First-principles data

Calculations on a recoiling C atom in SiC (P63mc) (4H polytype, on one of the polytype's inequivalent sites, bonded to 4 Si, 192-atom cell at 0 K, kicked about 3° off [11-20], 36° from pointing at a bonded neighbour, on a line that passes 0.2 Å from the C atom 3.1 Å ahead) with r²SCAN molecular dynamics (remark: not checked against measurements; from the kinematics of one head-on collision with a free atom) yield a minimum H ion energy to give the threshold recoil (for any lasting damage) of 68.9 eV, a minimum He ion energy to give the threshold recoil (for any lasting damage) of 26.3 eV, a minimum B ion energy to give the threshold recoil (for any lasting damage) of 19.8 eV, a minimum F ion energy to give the threshold recoil (for any lasting damage) of 20.8 eV, a minimum Ar ion energy to give the threshold recoil (for any lasting damage) of 27.7 eV and a minimum As ion energy to give the threshold recoil (for any lasting damage) of 41.4 eV.